Be2Ta (space group Fd-3m), at 9 GPa by r²SCAN (remark: without LO-TO splitting) => highest phonon wavenumber at q = 0 (without LO–TO splitting) 697 cm-1
KCu2BN2 (space group I4/mmm) by PET-OMat-S (machine-learned potential) (remark: without LO-TO splitting) => highest phonon wavenumber at q = 0 (without LO–TO splitting) 1597 cm-1
fluorite-type Al2Cu by GGA-PBEsol (remark: without LO-TO splitting) => highest phonon wavenumber at q = 0 (without LO–TO splitting) 287 cm-1
Pt2TiCu9 (space group P4/mmm) by MACE-MPA-0 (machine-learned potential) (remark: without LO-TO splitting) => highest phonon wavenumber at q = 0 (without LO–TO splitting) 232 cm-1